DFT results

DD-PBE0 on HSE06 geometries gives an interstitial Y atom in Si-I (charge +1, spin 1, about C3v symmetry, nucleus: Si with 4 Si at 2.31 to 2.35 Å, 4.87 Å from the atom with the most spin, mean of 3 alike) (remark: the ground state is unsure; the isotropic part lacks core polarization) an isotropic ²⁹Si hyperfine coupling a of -8.09 MHz and an axial ²⁹Si hyperfine coupling b (A∥ = a + 2b) of 0.10 MHz.